First-principles data

Crystal & System & Theory & Remark & Result \\
\hline
amorphous gallium zinc oxide with an atomic Ga:Zn ratio of 5:1 & Zn atom (bonded to 4 O; 3.44 Å from the defect) at interstitial H (charge -1; as a hydroxyl; nearest metals Ga at 2.4 Å, Ga at 2.5 Å, Ga at 2.5 Å, Ga at 2.7 Å and Ga at 2.9 Å) & HSE06 on r2SCAN geometries & such values missed their lab check; a learned potential made the glass; metals trap two of the electrons; includes a lasting rearrangement of the glass & ⁶⁷Zn C_Q 17.5 MHz \\
amorphous gallium zinc oxide with an atomic Ga:Zn ratio of 1:5 & Zn atom (bonded to 4 O; 2.14 Å from the defect) at an O vacancy (charge +2; the missing O was bonded to 1 Ga and 2 Zn; nearest metals Ga at 1.8 Å, Zn at 2.1 Å, Zn at 2.5 Å, Zn at 3.2 Å and Zn at 3.6 Å) & r2SCAN & such values missed their lab check; a learned potential made the glass & ⁶⁷Zn C_Q 38.6 MHz; EFG asymmetry parameter η 0.71 \\
a-In–Ga–Zn–O with cation ratio In:Ga:Zn = 3:2:1 & Zn atom (bonded to 4 O at 1.94 to 2.04 Å), undefected host, quenched structure no. 3 & LAK on r2SCAN geometries & such values missed their lab check; a learned potential made the glass & ⁶⁷Zn C_Q 9.2 MHz \\
a-In–Ga–Zn–O with cation ratio In:Ga:Zn = 5:1:6 & Zn atom (bonded to 5 O; 3.38 Å from the defect) at interstitial H (charge -1; as H on metal; nearest metals Zn at 1.6 Å, In at 2.0 Å, In at 3.3 Å, In at 3.3 Å and Zn at 3.4 Å) & LAK on r2SCAN geometries & such values missed their lab check; a learned potential made the glass; usually not the lowest form at this charge & ⁶⁷Zn C_Q -4.8 MHz \\
a-In–Ga–Zn–O with cation ratio In:Ga:Zn = 2:1:3 & Zn atom (bonded to 4 O; 3.20 Å from the defect) at two interstitial H from a split H2 (charge 0; as one H on metal and a hydroxyl; the metals nearest to either H are Zn at 1.7 Å, Zn at 1.8 Å, Zn at 2.2 Å, In at 2.6 Å and In at 2.8 Å) & HSE06 on r2SCAN geometries & such values missed their lab check; a learned potential made the glass & ⁶⁷Zn C_Q 18.7 MHz \\
a-In–Ga–Zn–O with cation ratio In:Ga:Zn = 1:1:4 & Zn atom (neighbours O at 1.95, 2.00, 2.00 and 2.13 Å; H at 1.86 Å; nearest metal Zn at 2.95 Å; 1.86 Å from the defect) at interstitial H (charge -1; as H on metal; nearest metals Zn at 1.9 Å, In at 1.9 Å, Zn at 2.2 Å, Zn at 2.5 Å and Zn at 3.2 Å) & HSE06 on r2SCAN geometries & such values missed their lab check; a learned potential made the glass; usually not the lowest form at this charge; includes a lasting rearrangement of the glass & ⁶⁷Zn C_Q -10.2 MHz; EFG asymmetry parameter η 0.70 \\
amorphous Ga-Zn oxide (Ga:Zn = 1:2) & Zn atom (bonded to 4 O; 3.59 Å from the defect) at an O vacancy holding one H (charge -1; as H on metal; the missing O was bonded to 3 Ga; nearest metals Ga at 1.5 Å, Ga at 1.9 Å, Ga at 2.0 Å, Zn at 2.5 Å and Zn at 3.4 Å) & LAK on r2SCAN geometries & such values missed their lab check; a learned potential made the glass; it may ionize in a larger cell; metals trap two of the electrons, and in HSE06 such forms are almost never as stable as charge +1; the sign means little, as η is near 1 & ⁶⁷Zn C_Q 24.7 MHz \\
a-In–Ga–Zn–O with cation ratio In:Ga:Zn = 1:2:1 & Zn atom (bonded to 5 O; 3.62 Å from the defect) at an O vacancy with one H 3.5 Å away (charge -1; as H on metal; the missing O was bonded to 1 In and 2 Ga; the metals nearest to the vacant site are In at 1.5 Å, Ga at 1.7 Å, In at 2.6 Å, Ga at 2.9 Å and Ga at 3.2 Å) & r2SCAN & such values missed their lab check; a learned potential made the glass; metals trap two of the electrons, and in HSE06 such forms are almost never as stable as charge +1 & ⁶⁷Zn C_Q 11.6 MHz; EFG asymmetry parameter η 0.62 \\
amorphous indium zinc oxide with an atomic In:Zn ratio of 1:1 & Zn atom (bonded to 4 O; 2.85 Å from the defect) at interstitial H (charge -1; as a hydroxyl; nearest metals In at 2.2 Å, Zn at 2.3 Å, Zn at 2.3 Å, Zn at 2.5 Å and Zn at 2.8 Å) & r2SCAN & such values missed their lab check; a learned potential made the glass; it may ionize in a larger cell; metals trap two of the electrons, and in HSE06 such forms are almost never as stable as charge +1 & ⁶⁷Zn C_Q 21.2 MHz; EFG asymmetry parameter η 0.16 \\
a-In–Ga–Zn–O with cation ratio In:Ga:Zn = 1:3:6 & Zn atom (neighbours O at 1.94, 1.97 and 2.05 Å; H at 1.62 Å; nearest metal Ga at 3.10 Å; 1.62 Å from the defect) at an O vacancy with one H 3.6 Å away (charge -1; as H on metal; the missing O was bonded to 4 Zn; the metals nearest to the vacant site are Zn at 1.6 Å, In at 1.6 Å, Zn at 1.9 Å, Zn at 3.3 Å and Zn at 3.5 Å) & r2SCAN & such values missed their lab check; a learned potential made the glass; metals trap two of the electrons, and in HSE06 such forms are almost never as stable as charge +1 & ⁶⁷Zn C_Q 10.6 MHz; EFG asymmetry parameter η 0.07 \\
amorphous indium zinc oxide with an atomic In:Zn ratio of 1:3 & Zn atom (bonded to 4 O at 1.96 to 2.08 Å) (the lower in coupling of 2 such), undefected host, quenched structure no. 5 & LAK on r2SCAN geometries & such values missed their lab check; a learned potential made the glass & ⁶⁷Zn C_Q 18.3 MHz \\
amorphous In-Ga-Zn oxide (In:Ga:Zn = 1:4:1) & Zn atom (bonded to 4 O at 1.93 to 2.15 Å), defect-free, quenched sample 3 & r2SCAN with semicore states & such values missed their lab check; a learned potential made the glass & ⁶⁷Zn C_Q 30.7 MHz \\